La4Ga2O in I4/mmm / MACE-MPA-0 (machine-learned potential) / heat of formation -1.18 eV atom⁻¹
FeCoPtNi in Pmmm / PET-OMat-S (machine-learned potential) / heat of formation -0.15 eV atom⁻¹
YScZn6 in P4/mmm / DFT-PBEsol / heat of formation -0.22 eV atom⁻¹
MnAl₂GeO₆ in R3 / DFT-r2SCAN / heat of formation -2.55 eV atom⁻¹
Li2HgSiSe3Te in Cm / DFT-HSE06 (remark: doubtful: it includes the strain energy of another functional's geometry) / heat of formation -0.76 eV atom⁻¹
RhAu₃Cu₄ in I4/mmm / DFT-PBEsol / heat of formation -0.02 eV atom⁻¹
Sr₂MgPd₄Sb₃ in P4̄m2 / revTPSS (remark: doubtful: it includes the strain energy of another functional's geometry) / heat of formation -0.78 eV atom⁻¹
InSiO in R3̄m / DFT-r2SCAN / heat of formation -0.76 eV atom⁻¹
CoS₂O₇ in P1̄ / DFT-PBEsol / heat of formation -1.25 eV atom⁻¹
Nb10Pb7 in P-31m / rev-vdW-DF2 (remark: doubtful: it includes the strain energy of another functional's geometry) / heat of formation 0.30 eV atom⁻¹
OsTlCl₆ in R3̄m / DFT-r2SCAN (remark: doubtful: it includes the strain energy of another functional's geometry) / heat of formation -0.81 eV atom⁻¹
Rb2LiRhF6 in Fm-3m / DFT-PBEsol / heat of formation -2.42 eV atom⁻¹
La4Al3In in C2/m / rVV10 (remark: doubtful: it includes the strain energy of another functional's geometry) / heat of formation -0.41 eV atom⁻¹
PbSbAsO₆ in P312 / DFT-HSE06 (remark: doubtful: it includes the strain energy of another functional's geometry) / heat of formation -1.38 eV atom⁻¹
Sr₂HfTiSe₆ in P4mm / optPBE-vdW / heat of formation -1.41 eV atom⁻¹
SrMg₄Ge₃ in P4/mmm / DFT-PBEsol / heat of formation -0.41 eV atom⁻¹
Ti5Co in Cmmm / DFT-HSE06 (remark: doubtful: it includes the strain energy of another functional's geometry) / heat of formation 0.01 eV atom⁻¹
Te₄As₃PO₂ in Cm / r2SCAN+D3(BJ) (remark: doubtful: it includes the strain energy of another functional's geometry) / heat of formation -0.21 eV atom⁻¹
W₈Pt in I4/mmm / r2SCAN+rVV10 / heat of formation 0.11 eV atom⁻¹
V₄WIr₅ in P4/mmm / TPSS / heat of formation -0.45 eV atom⁻¹
In₃Ga₂P₄As in I4̄m2 / DFT-r2SCAN / heat of formation -0.40 eV atom⁻¹
AsSO in I4/mmm / DFT-PBEsol / heat of formation -0.48 eV atom⁻¹
Sc₃Ni₄Zn₂ in C2/m / PET-OMat-S (machine-learned potential) / heat of formation -0.42 eV atom⁻¹
Nb5Mo in P4/mmm / RPA@r2SCAN / heat of formation -0.03 eV atom⁻¹
CaZn₅Se₆ in C2/m / PET-OMat-S (machine-learned potential) / heat of formation -0.66 eV atom⁻¹
Li₂MnBr₅ in Cm / MACE-MPA-0 (machine-learned potential) / heat of formation -1.26 eV atom⁻¹
Mn₂CoInN in P4/mmm / SevenNet-l3i5 (machine-learned potential) / heat of formation -0.19 eV atom⁻¹
ZnTlGaSe2Te2 in C2 / PET-OMat-S (machine-learned potential) / heat of formation -0.38 eV atom⁻¹
C₈H₄As₂ in P2₁/c / DFT (LDA) (remark: doubtful: it includes the strain energy of another functional's geometry) / heat of formation 0.46 eV atom⁻¹
Nb4Si4BiSb3 in I4mm / PET-OMat-S (machine-learned potential) / heat of formation -0.35 eV atom⁻¹
Hg₂SnSiP₄ in Aem2 / PET-MAD-S 1.6+D3(BJ) (machine-learned potential) / heat of formation -0.04 eV atom⁻¹
MgIn₂SnAs₄ in Aem2 / DFT-r2SCAN / heat of formation -0.40 eV atom⁻¹